Simulation summary

1. clean copper (111) surface, reaction [C3H7O]* + HfCp(NMe2)3 → NMe2* + [C3H7O]Hf(C5H5)(NMe2)2 (HfCp(NMe2)3 = (cyclopentadienyl)tris(dimethylamido)hafnium) at a full inhibitor layer of isopropanol (bound by iPrOH → C3H7O* + ½ H2; 3.4 per nm²), 1.48 nm² cell, gas at 10 Pa: transition-state theory on r²SCAN+rVV10 (remark: not checked against measurements; an unconfirmed saddle; with estimated vibrations) log₁₀ of the Arrhenius prefactor for the surface reaction starting from the adsorbed state, in s⁻¹, at 250 °C 12.7, log10 of the rate constant from the adsorbed state in s⁻¹ at 250 °C -3.9
2. amorphous SiO2 with 4.1 OH/nm², reaction [C8H17O3P]H* + Hf(NMe2)4 → [C8H17O3P]Hf(NMe2)3* + HNMe2 (Hf(NMe2)4 = tetrakis(dimethylamido)hafnium) at a full inhibitor layer of octylphosphonic acid (bound by OctPO3H2 + OH* → PC8H18O3* + H2O; 4.1 per nm²), less one molecule per cell,, 1.45 nm² cell, gas at 10 Pa: transition-state theory on HSE06-D3(BJ)//r²SCAN+rVV10 (remark: not checked against measurements; a higher saddle may lie on the way; an unconfirmed saddle; one patch of a glass that a learned potential made; the reference layer relaxed to a lower form; the separated products may be too high; the slab has a lower form; with estimated vibrations) log10 of the net turnover frequency in s⁻¹ at 150 °C, neglecting competing reactions 0.4, log10 of the net turnover frequency in s⁻¹ at 250 °C, neglecting competing reactions -0.3, log10 of the net turnover frequency in s⁻¹ at 350 °C, neglecting competing reactions -0.7
3. hydroxylated (-111) surface of monoclinic HfO2 with terminal and bridging OH coverages of 2.3 and 2.3 nm⁻², respectively, bis(ethylcyclopentadienyl)ruthenium adsorbed on a full inhibitor layer of aniline (bound by aniline + OH* → C6H6N* + H2O; 4.6 per nm²), 1.31 nm² cell: transition-state theory on ωB97M-V//r²SCAN+rVV10 (remark: not checked against measurements; with estimated vibrations) log10 k_des (k_des in s⁻¹) for desorption of the intact molecule at 150 °C 10.8, log10 k_des (k_des in s⁻¹) for desorption of the intact molecule at 250 °C 12.3
4. clean ruthenium (0001) surface, tris(tert-butoxy)(hydroxy)silane adsorbed on a full inhibitor layer of (dimethylamino)trimethylsilane (bound by SiMe3(NMe2) → SiC5H14N* + ½ H2; 1.9 per nm²), less one molecule per cell,, 1.57 nm² cell, gas at 10 Pa: transition-state theory on r²SCAN+rVV10 (remark: not checked against measurements; with estimated vibrations) log10(equilibrium coverage) of the molecularly adsorbed species at 250 °C, as a fraction of sites and with reactions neglected -5.4
5. NiAl (110), bare, MoF6 adsorbed, 0.92 nm² cell: transition-state theory on rev-vdW-DF2//r²SCAN+rVV10 (remark: not checked against measurements; the adsorbed molecule has a nearly broken bond) activation energy of non-dissociative desorption at 250 °C (Arrhenius) 2.48 eV, log10 k_des (k_des in s⁻¹) for desorption of the intact molecule at 150 °C -12.4, log10 k_des (k_des in s⁻¹) for desorption of the intact molecule at 250 °C -6.8, log10 k_des (k_des in s⁻¹) for desorption of the intact molecule at 350 °C -3.0, log10 k_des (k_des in s⁻¹) for desorption of the intact molecule at 450 °C -0.2
6. OH- and H-passivated Si(100)-(2×1) with one of each on every dimer and the OH groups lined up on a single side of the row, reaction O-[C3H9Si]* + MoCl5 → O-MoCl4* + [C3H9Si]Cl at a full inhibitor layer of (dimethylamino)trimethylsilane (bound by SiMe3(NMe2) + H* → SiC3H9* + C2H7N; 3.4 per nm²), less one molecule per cell,, 1.18 nm² cell: HSE06-D3(BJ)//r²SCAN+rVV10 (remark: not checked against measurements; an unconfirmed saddle; its electronic state is in doubt) ETS relative to the separated reactants 1.05 eV
7. W(110) + (2×1)-O(3-fold hollow) at θ = 1/2, reaction MoOCl4 → MoOCl3* + Cl*, 1.13 nm² cell: r²SCAN+rVV10 (remark: this method missed its lab check on barriers; a structure isn't fully relaxed) ETS relative to the separated reactants -2.93 eV
8. model native oxide of W: a-WO3, 4.1 OH nm⁻², reaction C6H11* + H2O → C6H12O + H* at a full inhibitor layer of 3-hexyne (bound by hexyne + H* → C6H11*; 2.7 per nm²), 1.46 nm² cell, gas at 10 Pa: transition-state theory on r²SCAN+rVV10 (remark: this method missed its lab check on layers' densities and losses; an approximate top, which may be no true saddle; one patch of a glass that a learned potential made; the loss may only thin the layer; with estimated vibrations) log10 of the net turnover frequency in s⁻¹ at 150 °C, neglecting competing reactions -20.0, log10 of the net turnover frequency in s⁻¹ at 250 °C, neglecting competing reactions -15.7, log10 of the net turnover frequency in s⁻¹ at 350 °C, neglecting competing reactions -12.8, log10 of the net turnover frequency in s⁻¹ at 450 °C, neglecting competing reactions -10.6
9. native oxide of molybdenum, modeled as amorphous MoO3 with 4.1 OH per nm², reaction O-H* + HfCl4 → O-HfCl3* + HCl at a full inhibitor layer of pyridine (bound by pyridine → C5H4N* + H*; 2.0 per nm²), 1.46 nm² cell, gas at 10 Pa: transition-state theory on optB88-vdW//r²SCAN+rVV10 (remark: not checked against measurements; a structure isn't fully relaxed; one patch of a glass that a learned potential made; with estimated vibrations) 250 °C desorption rate constant of the gaseous product, as log10(k/s⁻¹) 12.9
10. H/Si0.5Ge0.5(100)-(2×1) (two H per dimer, one on each atom), B2H6 adsorbed, 1.22 nm² cell: transition-state theory on optB88-vdW//r²SCAN+rVV10 (remark: not checked against measurements; one random arrangement of the alloy) log10 k_des (k_des in s⁻¹) for desorption of the intact molecule at 150 °C 12.3, log10 k_des (k_des in s⁻¹) for desorption of the intact molecule at 250 °C 12.7, log10 k_des (k_des in s⁻¹) for desorption of the intact molecule at 350 °C 12.9, log10 k_des (k_des in s⁻¹) for desorption of the intact molecule at 450 °C 13.1
11. clean cobalt (0001) surface, reaction [C4H9O3P]H* + MoO2Cl2 → [C4H9O3P]MoOCl2(OH)* at a full inhibitor layer of butylphosphonic acid (bound by BuPO3H2 → PC4H10O3* + ½ H2; 5.4 per nm²), less one molecule per cell,, 1.47 nm² cell: r²SCAN+rVV10 transition-state Bader charge of the reacting H atom 0.63 e, transition-state Bader charge of the reacting Mo atom 2.21 e
12. TiN (100), bare, bis(N,N'-diisopropylacetamidinato)manganese adsorbed on a full inhibitor layer of aniline (bound by aniline → C6H6N* + ½ H2; 4.5 per nm²), 1.78 nm² cell: r²SCAN+rVV10 (remark: not checked against measurements) ΔE_ads for the molecularly adsorbed state (negative = stable) -0.72 eV
13. β-Si3N4(0001) with 6.0 OH and 6.0 NH per nm², carrying the product of O-H* + Ru(cymene)(chd) → O-Ru(cymene)(chd·H)*, reaction Ru(cymene)(chd·H)* + H2 → RuH(cymene)* + chd·H2, 1.50 nm² cell, gas at 10 Pa: transition-state theory on optB88-vdW//r²SCAN+rVV10 (remark: not checked against measurements; a lower path may exist; the saddle may be that of another motion; the slab has a lower form) log10 of the net turnover frequency in s⁻¹ at 150 °C, neglecting competing reactions -2.0, log10 of the net turnover frequency in s⁻¹ at 250 °C, neglecting competing reactions -0.7, log10 of the net turnover frequency in s⁻¹ at 350 °C, neglecting competing reactions 0.2, log10 of the net turnover frequency in s⁻¹ at 450 °C, neglecting competing reactions 0.9
14. bare WC(0001), ending in W, reaction [C6H5N]H* + Hf(NMe2)4 → [C6H5N]Hf(NMe2)3* + HNMe2 (Hf(NMe2)4 = tetrakis(dimethylamido)hafnium) at a full inhibitor layer of aniline (bound by aniline → C6H6N* + ½ H2; 3.4 per nm²), 0.88 nm² cell, gas at 10 Pa: transition-state theory on r²SCAN+rVV10 (remark: not checked against measurements; crowded by its periodic images; the layer has a lower form; with estimated vibrations) log10 of the net turnover frequency in s⁻¹ at 150 °C, neglecting competing reactions 0.5, log10 of the net turnover frequency in s⁻¹ at 250 °C, neglecting competing reactions -0.9, log10 of the net turnover frequency in s⁻¹ at 350 °C, neglecting competing reactions -1.9
15. OH-covered wurtzite CoO(0001) (5.7 bridging OH/nm²) as a model for the native oxide on Co, reaction Ru(tmm)(CO)3 → C7H5O3Ru* + H* (by C-H scission, and then H2O leaves to the gas; Ru(tmm)(CO)3 = tricarbonyl(trimethylenemethane)ruthenium) at a full inhibitor layer of 3-hexyne (bound by hexyne + H* → C6H11*; 2.8 per nm²), less one molecule per cell,, 1.40 nm² cell: r²SCAN+rVV10 (remark: not checked against measurements) reaction energy to the adsorbed products, relative to the separated reactants 0.04 eV, E(separated products) − E(separated reactants) 0.87 eV
16. amorphous Ta2O5 (4.7 OH per nm²) after chemisorption of MoO2(acac)2 as O-MoO2(acac)* at O-H* sites with release of acetylacetone (Hacac), reaction MoO2(acac)* + H2 → MoHO(OH)(acac)*, 1.27 nm² cell: optB88-vdW//r²SCAN+rVV10 (remark: not checked against measurements; one patch of a glass that a learned potential made; the precursor's own reaction is doubtful; the reference surface relaxed to a lower form; the slab has a lower form) ETS − EIS, with the adsorbed state as initial state (IS) 1.69 eV, ETS relative to the separated reactants 1.55 eV, reaction energy to the adsorbed products, relative to the separated reactants 0.78 eV
17. 4H-SiC(0001), with one OH on each top Si atom, reaction O-H* + Hf(NEtMe)4 → O-Hf(NEtMe)3* + HNEtMe (Hf(NEtMe)4 = tetrakis(ethylmethylamido)hafnium), 1.80 nm² cell: r²SCAN+rVV10 (remark: not checked against measurements; on the hexagonally stacked one of this polytype's two terraces; the gaseous product is hardly bound there) reaction energy to the adsorbed products, relative to the separated reactants -1.51 eV
18. amorphous InGaZnO4 with 6.9 OH/nm², reaction Mo(PhEt)2 → Mo(PhEt)* + PhEt (Mo(PhEt)2 = bis(ethylbenzene)molybdenum), 1.16 nm² cell, gas at 10 Pa: transition-state theory on HSE06-D3(BJ)//r²SCAN+rVV10 (remark: not checked against measurements; one patch of a glass that a learned potential made; the slab has a lower form) Ea,des of the gaseous product at 250 °C (Arrhenius) 0.55 eV, 250 °C desorption rate constant of the gaseous product, as log10(k/s⁻¹) 11.4
19. distorted bare cubic TaN(100) surface, reaction BuSH → SH* + C4H9* (BuSH = butanethiol), 1.54 nm² cell: RPBE//r²SCAN+rVV10 (remark: r2SCAN+rVV10 missed its lab check on barriers; a structure isn't fully relaxed; its electronic state is in doubt; the ideal slab's distortion is peculiar to this cell) ETS − EIS, with the adsorbed state as initial state (IS) 0.99 eV, ETS relative to the separated reactants 0.99 eV
20. amorphous Si2N2O with 1.7 NH2, 3.4 OH and 3.4 NH per nm², reaction N-H* + Hf(MeCp)2Me(OMe) → N-Hf(MeCp)2Me* + MeOH (Hf(MeCp)2Me(OMe) = methoxo(methyl)bis(methylcyclopentadienyl)hafnium), 1.18 nm² cell: optB88-vdW//r²SCAN+rVV10 (remark: r2SCAN+rVV10 missed its lab check on barriers; its edge-sharing tetrahedra may be unusually reactive; one patch of a glass that a learned potential made; the slab has a lower form) ETS − EIS, with the adsorbed state as initial state (IS) 1.38 eV, ETS relative to the separated reactants -0.01 eV
21. (0001) facet of wurtzite-type ZnO bearing 5.6 bridging hydroxyl (OH) groups per square nanometer, reaction Hf(NMe2)4 → Hf(NMe2)3* + NMe2* (Hf(NMe2)4 = tetrakis(dimethylamido)hafnium) at a full inhibitor layer of aniline (bound by aniline + OH* → C6H6N* + H2O; 4.9 per nm²), 1.44 nm² cell: HSE06-D3(BJ)//r²SCAN+rVV10 (remark: not checked against measurements; from a constrained structure, not a true saddle; the polar slab has an unscreened field) ETS relative to the separated reactants 7.37 eV, ETS − EIS, with the adsorbed state as initial state (IS) 8.08 eV, ΔE‡ shift of the TS level by the inhibitor (inhibited − uninhibited, best site on each) 10.44 eV
22. bare Ta(110), reaction Ru(EtCp)2 → Ru(EtCp)* + EtCp* (Ru(EtCp)2 = bis(ethylcyclopentadienyl)ruthenium), 1.23 nm² cell, gas at 10 Pa: transition-state theory on optB88-vdW//r²SCAN+rVV10 (remark: r2SCAN+rVV10 missed its lab check on sticking probabilities; a higher saddle may lie on the way; the adsorbed molecule has a nearly broken bond) log10 of the net turnover frequency in s⁻¹ at 150 °C, neglecting competing reactions 4.2, log10 of the net turnover frequency in s⁻¹ at 250 °C, neglecting competing reactions 4.1, log10 of the net turnover frequency in s⁻¹ at 350 °C, neglecting competing reactions 4.1, log10 of the net turnover frequency in s⁻¹ at 450 °C, neglecting competing reactions 4.1